Simulation summary

r²SCAN+D3(BJ)-ATM run on monoclinic MgZn2S3 in Cm, no. 8, neutral S vacancy (V_S) (site 1 of 6), vs. pure elements, 36 atoms/cell (remark: doubtful: it includes the strain energy of another functional's geometry) finished: formation energy = 4.66 eV
LDA run on rhombohedral AgCrS2 in R3m, no. 160, neutral Ag vacancy (V_Ag), vs. pure elements, 28 atoms/cell (remark: doubtful: it includes the strain energy of another functional's geometry) finished: formation energy = 0.28 eV